Simulation summary

[r²SCAN] In3Al2Sb5 (R3m, No. 160): lowest optical phonon at the zone centre (negative if imaginary) = 28.10 cm⁻¹, mean lattice thermal conductivity at 300 K = 13.04 W/(m K), lattice thermal conductivity across the c axis at 300 K = 15.58 W/(m K), mean lattice thermal conductivity at 300 K with a single isotope of each element = 13.20 W/(m K)
[r²SCAN] Ge3Si (Pmma, No. 51), biaxial ε_∥ = +3%, (010) plane: lowest optical phonon at the zone centre (negative if imaginary) = 75.47 cm⁻¹
[vdW-DF-C09] Sr2Zn4AlInSi2 (C2, No. 5): volume = 20.1 Å³ per atom
[r²SCAN] Ga2AlP2Sb (Imm2, No. 44): electron effective mass = 0.21 electron masses